Relaxed structures from a DFT study of an N vacancy near the interface of Si3N4 on the polar faces of Al0.25Ga0.75N

They can include metastable forms and reference structures, such as a clean host or a free molecule. Learned potentials proposed many of the starting structures, and made any amorphous part.

A periodic cell (Al20Ga55H21N145Si50, charge -1), relaxed in r2SCAN:
291
Lattice="11.4786 0 0 -0.4415 11.4701 0 -0.3003 -0.2072 23.7841" pbc="T T T"
N 10.217 1.21 0.466
N 9.162 4.375 0.702
N 6.993 1.98 0.789
N 3.857 2.738 0.812
N 0.765 3.542 0.83
N 6.096 5.036 0.758
N -0.036 6.561 0.77
N 4.356 11.08 0.753
N 3.093 5.824 0.942
N 8.298 7.37 0.935
N 5.243 8.049 0.89
N 2.116 8.892 0.855
N 10.557 9.67 0.865
N 1.654 0.427 0.954
N 7.483 10.428 0.981
Ga 8.743 2.481 1.238
Al 0.424 1.695 1.333
Al 9.256 10.977 1.308
Ga 6.559 0.279 1.432
Ga 3.388 0.903 1.393
Ga 5.698 3.196 1.391
Ga 2.588 4.103 1.447
Al 4.763 6.276 1.438
Ga 1.775 7.045 1.421
Ga 10.109 7.869 1.427
Al 0.835 10.198 1.403
Ga 10.925 4.805 1.478
Ga 7.837 5.565 1.455
Ga 6.986 8.646 1.523
Ga 3.904 9.344 1.471
N 9.22 10.945 3.228
N 0.355 1.762 3.256
N 8.782 2.513 3.253
N 5.66 3.327 3.349
N 0.852 10.079 3.318
N 6.526 0.206 3.371
N 3.497 0.959 3.353
N 2.572 4.061 3.397
N 10.949 4.822 3.373
N 7.817 5.548 3.377
N 4.817 6.334 3.361
N 1.726 7.114 3.395
N 10.08 7.85 3.356
N 6.937 8.619 3.436
N 3.888 9.326 3.401
Ga 1.686 0.451 3.889
Ga 10.095 1.247 3.933
Ga 6.991 2.014 3.925
Al 3.037 5.83 3.927
Ga 10.54 9.666 3.94
Ga 3.9 2.754 3.971
Ga 0.806 3.509 3.979
Ga 9.181 4.276 3.973
Al 6.076 5.059 3.97
Ga -0.047 6.603 4.008
Ga 8.305 7.346 3.994
Al 5.205 8.086 4
Al 2.128 8.865 3.992
Ga 7.452 10.437 3.965
Ga 4.338 11.148 4.02
N 2.983 5.846 5.845
N 1.682 0.464 5.867
N 10.085 1.23 5.881
N 6.973 1.957 5.891
N 3.883 2.75 5.911
N 0.766 3.543 5.925
N 9.23 4.299 5.914
N 6.087 5.044 5.852
N 8.31 7.362 5.923
N 5.173 8.136 5.878
N 2.149 8.858 5.888
N 10.52 9.661 5.882
N 7.408 10.458 5.913
N -0.046 6.562 5.951
N 4.356 11.132 5.969
Al 6.532 0.215 6.525
Ga 3.437 0.964 6.549
Ga 0.372 1.734 6.55
Ga 8.745 2.491 6.508
Ga 5.654 3.255 6.523
Ga 2.562 4.051 6.515
Al 10.967 4.802 6.519
Ga 7.851 5.556 6.499
Ga 4.757 6.326 6.508
Al 1.707 7.103 6.487
Ga 10.095 7.883 6.528
Ga 6.953 8.653 6.504
Al 3.875 9.372 6.515
Ga 0.816 10.153 6.541
Ga 9.195 10.923 6.541
N 6.518 0.221 8.424
N 8.736 2.493 8.439
N 10.971 4.795 8.409
N 7.799 5.548 8.43
N 1.707 7.107 8.373
N 6.913 8.635 8.441
N 3.894 9.337 8.399
N 3.397 1 8.504
N 0.394 1.7 8.509
N 5.61 3.276 8.474
N 2.599 4.009 8.467
N 4.802 6.32 8.459
N 10.08 7.92 8.463
N 0.817 10.196 8.504
N 9.188 10.922 8.481
Ga 9.178 4.295 9.007
Al 6.069 5.027 9.028
Ga -0.061 6.615 9.008
Ga 8.286 7.366 8.989
Al 5.187 8.097 9.017
Ga 10.065 1.235 9.119
Ga 6.965 1.998 9.095
Al 3.877 2.749 9.091
Ga 0.828 3.514 9.105
Ga 2.995 5.818 9.079
Ga 2.124 8.875 9.111
Ga 7.412 10.419 9.091
Ga 4.29 11.142 9.059
Al 1.691 0.453 9.156
Ga 10.529 9.709 9.194
N 9.17 4.289 10.927
N 6.073 4.989 10.911
N -0.044 6.656 10.928
N 8.299 7.377 10.893
N 5.157 8.09 10.898
N 10.048 1.304 11.047
N 3.875 2.751 10.98
N 2.927 5.844 11.02
N 7.416 10.415 11.037
N 4.242 11.06 10.987
N 1.641 0.451 11.059
N 7.028 1.988 11.061
N 0.803 3.504 11.085
N 2.136 8.837 11.075
N 10.508 9.762 11.192
Ga 10.95 4.862 11.456
Ga 7.817 5.594 11.485
Ga 4.745 6.27 11.538
Ga 6.934 8.609 11.517
Ga 6.45 0.169 11.594
Al 0.331 1.72 11.629
Al 8.773 2.565 11.61
Ga 5.635 3.21 11.622
Ga 10.053 7.915 11.563
Al 3.887 9.291 11.592
Ga 3.425 0.955 11.708
Al 1.649 7.096 11.652
Ga 2.581 4.046 11.761
Ga 0.863 10.137 11.888
Ga 9.106 11.052 11.857
H 0.226 1.595 13.196
H 3.542 1.046 13.267
N 6.095 -0.005 13.413
N 8.972 2.97 13.443
N 10.774 5.212 13.369
N 8.009 5.707 13.383
N 4.936 6.106 13.435
N 6.894 8.248 13.388
N 1.369 7.211 13.514
N 9.907 7.791 13.46
N 3.968 8.755 13.539
N 2.94 4.217 13.628
N 9.037 0.065 13.713
N 5.57 3.12 13.694
H -0.038 4.545 13.827
Si 9.162 4.602 13.837
N 1.321 9.883 13.849
H 6.543 3.381 13.889
Si 8.283 7.348 13.878
H 4.233 9.678 13.931
Si -0.232 6.848 14.012
Si 5.391 7.627 14.011
Si 4.537 4.619 14.177
H 0.383 2.651 14.349
Si 2.274 8.466 14.32
Si 7.046 11.179 14.399
Si 5.675 1.312 14.485
Si 8.907 1.642 14.534
N 0.482 3.492 14.941
N 7.317 1.376 15.134
Si 2.165 3.818 15.091
Si 0.792 10.735 15.205
H 9.858 10.216 15.302
N 1.182 0.968 15.361
N 9.234 4.695 15.637
N 8.313 7.508 15.62
N 3.263 2.589 15.695
N -0.382 6.614 15.728
N 5.596 7.649 15.715
N 6.72 10.125 15.702
N 4.752 0.507 15.753
N 10.007 1.926 15.901
N 4.719 4.725 15.905
N 10.587 10.559 15.921
Si 10.642 3.513 16.047
H 8.363 4.285 15.989
N 2.694 8.221 16.016
Si 2.828 0.986 16.219
N 2.04 5.249 16.163
Si 7.026 8.505 16.238
Si 9.501 6.516 16.298
Si -0.212 0.808 16.369
N 1.935 10.729 16.466
Si 4.287 7.994 16.7
Si 5.375 10.89 16.662
Si 4.462 3.209 16.776
H 6.422 2.06 16.877
Si 0.621 5.786 16.9
Si 3.507 5.347 17.015
Si 2.653 9.555 17.329
N 4.402 9.605 17.318
N -0.349 4.296 17.454
N 5.725 2.393 17.551
H 6.939 6.091 17.779
N 6.86 0.13 17.936
N 2.567 1.43 17.86
N 3.966 6.745 17.917
N 7.155 8.766 17.933
Si 10.528 10.138 17.943
N 0.02 0.454 18.043
N 3.533 3.989 18.023
N 9.494 6.607 17.978
N 0.766 6.89 18.227
H 2.074 0.693 18.348
Si 7.441 10.403 18.585
Si 8.066 6.076 18.737
H 8.794 2.332 18.763
Si 2.665 2.799 18.831
Si 5.97 1.278 18.927
N 9.03 10.863 18.861
Si 10.224 4.013 18.968
N 2.209 9.142 18.971
N 9.752 2.365 19.093
Si 10.782 6.744 19.125
Si 10.388 0.798 19.311
N 8.473 4.514 19.25
Si 2.029 7.418 19.281
Si 6.628 8.196 19.516
Si 4.4 6.266 19.64
N 5.064 -0.007 19.796
N 1.304 3.108 19.884
N -0.374 5.191 19.863
N 3.808 2.338 20.017
N 5.536 4.916 19.98
N 2.69 5.84 19.978
N 7.704 7.018 20.11
N 5.034 7.923 20.066
N 6.79 9.821 20.11
N 6.46 2.484 20.167
Si 7.184 4.043 20.272
N 2.187 0.26 20.421
N 10.317 7.806 20.369
Si 1.216 4.797 20.492
Si 3.809 0.745 20.633
Si 4.954 3.376 20.574
Si 4.959 9.843 20.632
Si 1.881 9.925 20.658
Si 1.188 1.58 20.923
N 1.603 7.863 20.938
N 11.042 0.915 21.029
Si 8.867 7.464 21.315
Si 0.026 8.218 21.531
N 3.404 9.907 21.542
H 2.19 7.342 21.578
N 0.428 9.842 21.663
Si 7.435 10.164 21.719
H -0.199 10.639 21.67
N 8.476 0.366 21.9
N 7.363 4.269 22.029
H 7.629 0.919 22.057
N 4.553 3.682 22.233
N 0.766 5.014 22.232
N 8.409 8.85 22.165
N 5.734 10.245 22.241
N 4.139 0.971 22.323
N 9.46 6.017 22.315
Si 9.888 1.303 22.358
N 1.71 2.376 22.395
N 10.163 3.088 22.372
H 5.553 6.155 22.379
Si 8.947 4.386 22.71
Si 5.806 4.754 22.785
Si -0.35 6.302 22.784
Si 4.217 10.88 22.79
Si 3.468 2.442 22.866
Si 0.42 3.454 22.879
H 1.87 8.732 23.619
H 10.174 9.417 23.627
H 7.992 7.274 23.703
H 4.975 7.892 23.653
H 6.947 10.14 23.781

A periodic cell (Al20Ga55H21N145Si50, charge +1), relaxed in HSE06:
291
Lattice="11.4786 0 0 -0.4415 11.4701 0 -0.3003 -0.2072 23.7841" pbc="T T T"
N 10.213 1.231 0.452
N 0.059 6.642 0.537
N 9.186 4.443 0.668
N 7.013 1.99 0.778
N 3.853 2.731 0.824
N 0.768 3.538 0.838
N 6.11 5.04 0.754
N 2.141 8.913 0.85
N 10.584 9.694 0.829
N 4.341 11.093 0.778
N 1.654 0.426 0.936
N 3.115 5.816 0.944
N 8.326 7.386 0.892
N 5.255 8.051 0.905
N 7.498 10.425 0.959
Ga 8.755 2.52 1.251
Ga 10.167 7.871 1.343
Al 9.271 10.987 1.308
Ga 6.569 0.29 1.436
Ga 3.378 0.91 1.434
Al 0.427 1.691 1.354
Ga 5.707 3.2 1.395
Ga 10.967 4.882 1.403
Ga 1.812 7.062 1.385
Al 0.861 10.204 1.434
Ga 2.601 4.108 1.463
Ga 7.842 5.582 1.46
Al 4.774 6.275 1.454
Ga 6.997 8.644 1.528
Ga 3.916 9.343 1.499
N 8.802 2.526 3.246
N 9.235 10.945 3.219
N 0.369 1.761 3.264
N 5.675 3.326 3.349
N 10.972 4.853 3.308
N 10.109 7.847 3.289
N 0.873 10.085 3.332
N 6.544 0.211 3.369
N 3.504 0.962 3.376
N 2.586 4.061 3.403
N 7.834 5.555 3.369
N 4.835 6.333 3.37
N 1.743 7.118 3.371
N 6.962 8.618 3.43
N 3.91 9.328 3.418
Ga 1.698 0.455 3.925
Ga 10.108 1.248 3.939
Ga 7.009 2.02 3.937
Al 3.05 5.834 3.93
Ga 10.556 9.657 3.932
Ga 3.915 2.76 3.99
Ga 0.814 3.525 3.967
Ga 9.213 4.293 3.959
Al 6.094 5.059 3.979
Ga -0.024 6.613 3.998
Ga 8.338 7.349 3.984
Al 5.226 8.083 4.012
Al 2.149 8.86 4.002
Ga 7.466 10.438 3.971
Ga 4.355 11.15 4.036
N 3.002 5.843 5.85
N 1.698 0.462 5.891
N 10.1 1.226 5.888
N 6.992 1.958 5.9
N 3.899 2.75 5.927
N 0.777 3.543 5.917
N 9.254 4.299 5.901
N 6.11 5.041 5.859
N -0.03 6.559 5.942
N 8.336 7.36 5.913
N 5.198 8.129 5.888
N 2.167 8.852 5.898
N 10.537 9.651 5.878
N 7.426 10.453 5.917
N 4.373 11.13 5.981
Al 6.551 0.211 6.534
Ga 8.765 2.495 6.517
Ga 5.671 3.257 6.538
Ga 2.572 4.049 6.524
Al 10.985 4.799 6.527
Ga 7.875 5.556 6.502
Ga 4.777 6.32 6.517
Al 1.724 7.094 6.495
Ga 10.114 7.874 6.537
Ga 6.977 8.644 6.51
Al 3.898 9.364 6.524
Ga 0.834 10.146 6.549
Ga 9.213 10.916 6.546
Ga 3.456 0.964 6.566
Ga 0.387 1.736 6.559
N 6.533 0.21 8.436
N 10.987 4.781 8.42
N 7.823 5.544 8.435
N 1.722 7.09 8.383
N 3.917 9.324 8.412
N 3.419 0.993 8.525
N 0.412 1.692 8.527
N 8.755 2.492 8.456
N 5.629 3.276 8.492
N 2.608 3.999 8.481
N 4.823 6.309 8.473
N 10.099 7.904 8.476
N 6.939 8.62 8.451
N 0.84 10.184 8.518
N 9.206 10.908 8.495
Ga 9.194 4.299 9.032
Ga -0.045 6.595 9.024
Ga 8.306 7.351 9.018
Al 5.214 8.083 9.029
Ga 10.085 1.227 9.115
Ga 6.978 1.99 9.097
Al 3.893 2.749 9.104
Ga 0.84 3.506 9.131
Al 6.1 5.025 9.053
Ga 3.017 5.807 9.088
Ga 2.147 8.853 9.111
Ga 7.421 10.402 9.089
Ga 4.306 11.127 9.066
Al 1.713 0.445 9.169
Ga 10.553 9.688 9.192
N 6.114 4.988 10.947
N -0.033 6.627 10.947
N 8.323 7.365 10.926
N 5.191 8.074 10.916
N 3.893 2.751 11.003
N 9.183 4.292 10.957
N 2.954 5.828 11.034
N 4.253 11.036 11.006
N 1.678 0.436 11.092
N 10.061 1.28 11.059
N 7.029 1.967 11.069
N 0.81 3.48 11.126
N 2.16 8.8 11.08
N 7.415 10.399 11.053
N 10.541 9.743 11.21
Ga 10.957 4.847 11.518
Ga 6.45 0.156 11.599
Al 8.778 2.558 11.59
Ga 5.658 3.216 11.627
Ga 7.849 5.598 11.578
Ga 4.77 6.26 11.558
Ga 10.08 7.888 11.591
Ga 6.961 8.582 11.559
Al 3.908 9.255 11.599
Ga 3.464 0.954 11.705
Al 0.348 1.692 11.653
Al 1.658 7.059 11.664
Ga 2.593 4.044 11.776
Ga 9.115 11.014 11.758
Ga 0.92 10.106 11.877
H 0.253 1.476 13.234
H 3.697 1.113 13.295
N 6.06 0.012 13.432
N 8.941 2.914 13.401
N 10.783 5.17 13.447
N 6.939 8.252 13.445
N 8.057 5.732 13.496
N 4.983 6.093 13.461
N 1.375 7.128 13.532
N 9.957 7.783 13.482
N 4.017 8.68 13.559
N 5.549 3.125 13.736
N 2.936 4.252 13.656
N 8.982 -0.007 13.818
N 1.503 9.8 13.845
H -0.032 4.503 13.868
Si 9.142 4.537 13.932
H 4.222 9.613 13.95
H 6.519 3.372 13.958
Si 8.355 7.38 13.98
Si 5.446 7.606 14.044
Si -0.234 6.815 14.073
Si 4.532 4.636 14.207
H 0.447 2.585 14.331
Si 2.341 8.331 14.311
H 9.275 10.95 14.368
Si 5.569 1.34 14.455
Si 6.918 11.191 14.494
Si 8.824 1.703 14.593
N 0.545 3.349 15.01
Si 2.154 3.884 15.115
N 7.229 1.381 15.162
Si 0.778 10.488 15.167
N 1.454 0.676 15.49
N 10.536 10.569 15.509
N 9.208 4.291 15.602
N 3.315 2.703 15.717
N 8.405 7.833 15.683
N 4.62 0.46 15.788
N 10.087 1.8 15.819
N -0.401 6.784 15.823
N 5.634 7.666 15.766
N 6.539 10.175 15.795
N 4.679 4.803 15.943
Si 10.625 3.429 16.033
N 2.764 8.056 16.009
Si -0.185 0.668 16.206
Si 2.964 1.144 16.168
H 9.065 5.1 16.187
N 1.939 5.251 16.232
Si 6.994 8.587 16.275
Si 9.816 7.672 16.637
Si 4.309 7.961 16.747
Si 4.497 3.316 16.83
N 1.044 9.801 16.788
Si 5.223 10.861 16.788
H 6.38 2.038 16.899
Si 3.429 5.389 17.041
Si 0.494 5.784 16.968
Si 10.818 9.886 17.123
N 4.153 9.595 17.412
N 11.065 4.267 17.451
Si 2.392 9.142 17.485
N 5.664 2.341 17.568
H 6.836 6.133 17.736
N 2.53 1.348 17.82
N 11.156 0.078 17.875
N 9.434 6.621 17.947
N 4.018 6.714 17.944
N 6.866 0.117 18.04
N 7.098 8.787 18.001
N 3.478 4.003 18.055
H 1.991 0.605 18.241
H 8.963 2.17 18.289
N 0.657 6.874 18.361
Si 7.993 6.073 18.644
Si 7.396 10.367 18.739
Si 2.651 2.742 18.801
N 9.737 2.242 18.949
Si 10.119 3.952 18.909
Si 5.933 1.293 18.996
N 8.403 4.502 19.185
Si 10.648 6.663 19.163
Si 10.364 0.678 19.305
N 1.998 8.926 19.302
N 8.971 10.685 19.534
Si 4.27 6.292 19.648
Si 6.507 8.154 19.556
N 4.987 -0.038 19.819
N 1.277 3.062 19.828
Si 1.609 7.301 19.822
N 10.98 5.107 19.888
N 3.789 2.327 19.999
N 5.439 4.941 20.006
N 2.563 5.877 20.108
N 7.56 6.938 20.125
N 4.904 7.942 20.109
N 10.048 7.917 20.137
N 6.406 2.525 20.189
N 6.627 9.779 20.165
Si 7.125 4.091 20.259
N 2.121 0.323 20.389
Si 1.142 4.7 20.464
Si 3.768 0.759 20.649
Si 4.903 3.397 20.59
Si 9.855 9.534 20.59
Si 1.699 10.083 20.613
Si 4.791 9.771 20.65
Si 1.127 1.637 20.917
N 10.978 0.997 21.012
Si 8.827 7.37 21.223
N -0.01 9.932 21.18
N 0.771 7.35 21.451
H 0.33 8.267 21.534
N 3.192 9.907 21.584
Si 7.277 10.301 21.69
H -0.108 10.785 21.722
N 8.613 9.085 21.822
N 8.341 0.439 22.006
N 7.371 4.358 22.006
N 0.785 4.841 22.174
N 9.57 6.09 22.202
N 4.09 0.962 22.326
N 4.534 3.667 22.252
N 5.6 10.187 22.254
H 7.559 0.963 22.419
Si 9.821 1.345 22.382
N 1.686 2.322 22.398
N 10.128 3.1 22.378
H 5.495 6.162 22.386
Si -0.117 6.257 22.516
Si 8.966 4.44 22.686
Si 5.784 4.767 22.785
Si 4.1 10.868 22.826
Si 3.446 2.438 22.889
Si 0.396 3.376 22.906
H 1.911 8.692 23.615
H 10.299 9.479 23.592
H 7.991 7.177 23.663
H 4.958 7.879 23.669
H 6.946 10.148 23.767

A periodic cell (Al20Ga55H21N145Si50, charge +1), relaxed in HSE06:
291
Lattice="11.4786 0 0 -0.4415 11.4701 0 -0.3003 -0.2072 23.7841" pbc="T T T"
H 7.274 10.351 0.008
N 10.212 1.236 0.477
N 0.057 6.653 0.523
N 9.191 4.453 0.667
N 7.009 2.006 0.794
N 3.855 2.739 0.833
N 0.77 3.547 0.834
N 6.106 5.052 0.768
N 2.14 8.924 0.844
N 10.578 9.707 0.822
N 4.341 11.1 0.78
N 1.654 0.439 0.941
N 3.114 5.827 0.949
N 8.32 7.4 0.901
N 5.256 8.062 0.911
N 7.487 10.444 0.99
Ga 8.753 2.535 1.249
Ga 10.155 7.884 1.328
Al 9.264 10.989 1.315
Ga 6.567 0.303 1.438
Ga 3.38 0.914 1.433
Al 0.427 1.702 1.359
Ga 5.706 3.213 1.403
Ga 10.969 4.896 1.394
Ga 7.847 5.604 1.446
Ga 1.804 7.073 1.373
Al 0.852 10.213 1.418
Ga 2.598 4.117 1.459
Al 4.773 6.29 1.456
Ga 7.001 8.656 1.536
Ga 3.916 9.351 1.496
N 8.8 2.536 3.249
N 9.232 10.954 3.229
N 0.366 1.771 3.268
N 10.971 4.862 3.305
N 10.107 7.856 3.287
N 0.867 10.094 3.323
N 6.537 0.222 3.376
N 3.5 0.969 3.377
N 5.67 3.336 3.357
N 2.582 4.07 3.402
N 7.832 5.565 3.365
N 4.83 6.344 3.373
N 1.737 7.128 3.365
N 6.955 8.629 3.443
N 3.903 9.338 3.418
Ga 1.693 0.46 3.916
Ga 10.104 1.257 3.936
Ga 7.006 2.029 3.932
Al 3.044 5.845 3.919
Ga 10.552 9.664 3.925
Ga 3.909 2.768 3.985
Ga 0.809 3.535 3.962
Ga 9.209 4.304 3.951
Al 6.093 5.07 3.973
Ga -0.029 6.624 3.989
Ga 8.335 7.359 3.977
Al 5.221 8.095 4.01
Al 2.142 8.87 3.993
Ga 7.461 10.448 3.971
Ga 4.351 11.158 4.034
N 2.993 5.852 5.844
N 1.69 0.467 5.888
N 10.095 1.232 5.886
N 6.987 1.963 5.899
N 3.892 2.755 5.924
N 0.771 3.55 5.917
N 9.249 4.304 5.901
N 6.103 5.048 5.858
N -0.036 6.567 5.94
N 8.33 7.368 5.914
N 5.188 8.139 5.889
N 2.158 8.861 5.894
N 10.531 9.659 5.876
N 7.421 10.462 5.92
N 4.366 11.137 5.983
Al 6.545 0.218 6.53
Ga 8.76 2.497 6.508
Ga 5.665 3.259 6.525
Ga 2.567 4.057 6.51
Al 10.979 4.808 6.517
Ga 7.869 5.562 6.491
Ga 4.768 6.328 6.502
Al 1.717 7.104 6.486
Ga 10.109 7.884 6.527
Ga 6.969 8.654 6.502
Al 3.887 9.373 6.518
Ga 0.824 10.153 6.545
Ga 9.208 10.924 6.542
Ga 3.447 0.969 6.559
Ga 0.378 1.74 6.552
N 6.526 0.213 8.435
N 10.98 4.789 8.417
N 7.814 5.545 8.431
N 1.715 7.101 8.38
N 6.928 8.629 8.447
N 3.902 9.331 8.411
N 3.407 0.996 8.521
N 0.401 1.694 8.524
N 8.747 2.486 8.451
N 5.62 3.271 8.482
N 2.604 4.006 8.471
N 4.811 6.315 8.461
N 10.092 7.915 8.471
N 0.825 10.19 8.521
N 9.199 10.916 8.493
Ga 9.185 4.289 9.005
Al 6.08 5.024 9.022
Ga -0.052 6.608 9.006
Ga 8.297 7.361 8.991
Al 5.2 8.089 9.014
Ga 10.076 1.225 9.128
Ga 6.971 1.99 9.09
Al 3.884 2.75 9.089
Ga 0.838 3.506 9.106
Ga 3.008 5.813 9.074
Ga 2.134 8.866 9.107
Ga 7.42 10.413 9.091
Ga 4.3 11.134 9.059
Al 1.701 0.449 9.162
Ga 10.537 9.7 9.198
N 9.175 4.273 10.938
N 6.083 4.979 10.913
N -0.038 6.636 10.938
N 8.312 7.37 10.904
N 5.169 8.076 10.906
N 3.878 2.747 10.992
N 2.942 5.834 11.025
N 7.418 10.404 11.049
N 4.245 11.042 10.999
N 1.659 0.438 11.091
N 10.057 1.282 11.075
N 7.022 1.965 11.071
N 0.812 3.486 11.102
N 2.14 8.817 11.094
N 10.519 9.747 11.224
Ga 10.956 4.843 11.445
Ga 7.824 5.586 11.475
Ga 4.758 6.259 11.538
Ga 6.943 8.597 11.518
Ga 6.45 0.147 11.603
Al 0.34 1.705 11.641
Al 8.768 2.544 11.595
Ga 5.643 3.205 11.607
Ga 10.068 7.894 11.571
Al 3.895 9.267 11.591
Ga 3.45 0.951 11.698
Al 1.655 7.069 11.654
Ga 2.59 4.046 11.757
Ga 0.881 10.116 11.865
Ga 9.097 11.028 11.867
H 0.268 1.559 13.234
H 3.638 1.075 13.284
N 6.052 -0.045 13.434
N 8.932 2.928 13.441
N 10.778 5.157 13.383
N 8.02 5.696 13.38
N 4.975 6.084 13.444
N 6.909 8.252 13.404
N 1.376 7.136 13.532
N 9.929 7.749 13.476
N 2.941 4.248 13.644
N 3.98 8.691 13.563
N 5.551 3.093 13.718
N 8.985 0.012 13.76
H -0.032 4.495 13.8
Si 9.149 4.562 13.805
H 6.527 3.333 13.913
Si 8.294 7.336 13.874
H 4.216 9.621 13.946
N 1.407 9.788 13.943
Si -0.228 6.793 14.029
Si 5.418 7.606 14.021
Si 4.547 4.615 14.189
H 0.418 2.641 14.309
Si 2.318 8.343 14.344
Si 6.983 11.142 14.439
Si 5.613 1.288 14.455
Si 8.848 1.601 14.523
N 0.531 3.404 14.996
Si 2.173 3.891 15.106
N 7.25 1.344 15.158
Si 0.789 10.507 15.293
H 9.725 10.267 15.407
N 1.387 0.716 15.515
N 9.223 4.641 15.603
N 8.316 7.508 15.62
N 3.304 2.685 15.699
N 5.618 7.645 15.734
N 4.639 0.43 15.775
N 10.046 1.887 15.829
N -0.4 6.569 15.76
N 6.635 10.111 15.766
N 4.721 4.762 15.926
N 10.549 10.552 15.926
Si 10.636 3.496 16.023
H 8.359 4.226 15.96
N 2.748 8.079 16.043
Si 2.979 1.127 16.161
N 2.004 5.243 16.242
Si -0.178 0.835 16.337
Si 9.456 6.434 16.257
Si 7.03 8.489 16.267
Si 4.329 7.938 16.739
Si 4.511 3.273 16.812
Si 5.3 10.828 16.76
H 6.405 1.994 16.883
N 1.214 9.992 16.918
Si 3.499 5.362 17.049
Si 0.571 5.765 16.978
N 4.24 9.567 17.407
N 5.698 2.325 17.547
N 11.075 4.24 17.465
Si 2.509 9.163 17.53
Si -0.315 10.211 17.653
N 2.642 1.338 17.821
H 6.805 6.064 17.756
N 9.376 6.469 17.919
N 4.065 6.696 17.937
N 6.87 0.098 18.012
N -0.081 0.467 18.032
N 3.52 3.979 18.045
N 7.134 8.753 17.982
H 2.201 0.58 18.317
N 0.638 6.877 18.335
Si 7.932 6.032 18.708
Si 7.417 10.357 18.708
Si 2.682 2.736 18.806
Si 10.09 3.96 18.932
Si 5.937 1.275 18.983
N 9.641 2.296 19.049
H 8.632 2.282 19.102
Si 10.612 6.626 19.105
N 8.374 4.474 19.228
N 2.081 8.896 19.28
Si 10.355 0.791 19.387
N 9.017 10.732 19.376
Si 6.531 8.154 19.562
Si 4.286 6.307 19.662
Si 10.296 9.495 19.682
N 5.009 -0.037 19.814
N 1.294 3.055 19.817
Si 1.601 7.294 19.807
N 10.987 5.106 19.869
N 3.806 2.33 20.011
N 5.439 4.939 20.017
N 9.956 7.892 20.035
N 2.562 5.88 20.088
N 7.553 6.923 20.128
N 4.921 7.952 20.103
N 6.415 2.513 20.188
N 6.681 9.777 20.154
Si 7.111 4.089 20.309
N 2.174 0.337 20.384
Si 1.141 4.693 20.458
Si 4.908 3.397 20.605
Si 1.772 10.092 20.575
Si 3.81 0.767 20.669
Si 4.836 9.779 20.663
Si 1.162 1.631 20.925
N 0.04 9.915 20.862
N 11.017 0.977 21.06
Si 8.787 7.462 21.277
N 0.721 7.368 21.401
H 0.242 8.272 21.43
H -0.265 10.756 21.354
N 3.216 9.912 21.575
Si 7.332 10.155 21.746
N 8.402 0.351 21.992
N 7.365 4.356 22.033
N 8.334 8.845 22.12
N 0.785 4.848 22.163
N 9.581 6.088 22.17
N 5.605 10.194 22.248
H 7.585 0.885 22.305
N 4.116 0.971 22.34
N 4.54 3.673 22.263
Si 9.83 1.311 22.42
N 1.705 2.336 22.398
N 10.128 3.086 22.381
H 5.487 6.167 22.392
Si -0.142 6.261 22.491
Si 8.979 4.458 22.682
Si 5.782 4.779 22.804
Si 4.125 10.868 22.827
Si 3.456 2.442 22.899
Si 0.395 3.379 22.898
H 1.913 8.704 23.609
H 10.226 9.479 23.584
H 7.971 7.324 23.674
H 4.977 7.897 23.676
